First-principles data

CHF₃ adsorbate on NH₂/NH-terminated β-Si₃N₄(0001) (6.0 NH₂ nm⁻², 6.0 NH nm⁻²), coverage 0.67 per nm², intact by rev-vdW-DF2//r²SCAN+rVV10 (remark: not checked against measurements) => E_ads (negative for stable adsorption) -0.37 eV
monoclinic-phase (001) HfO₂ on top of a-SiO₂, Hf atom (bonded to 6 O at 2.07 to 2.33 Å; 2.0 Å from the defect's centre; 1.4 Å into the monoclinic HfO2 from the interface) at an O vacancy (charge 0; 1.5 Å into the monoclinic HfO2 from the interface) in a stack by HSE06 ΔSCF (remark: atoms' shifts narrowly missed their lab check; one small model of the interface; the frozen core made Hf's shifts 21% too large in test molecules) => Hf 4f BE shift vs. the mean BE inside defect-free m-HfO₂ 0.22 eV
FeSi-type ruthenium monosilicide (P2₁3), substitutional C impurity at the Si site (C_Si) by r²SCAN with HSE06 band edges (remark: this method missed its lab check) => only stable charge state q 0.00 e
GB diffusion of O in the Σ5 (310)[001] symmetric tilt GB of fcc Rh by PBEsol (remark: the same calculation in r2SCAN missed its lab check) => segregation energy relative to the most stable site in bulk Rh (negative = favourable) -1.53 eV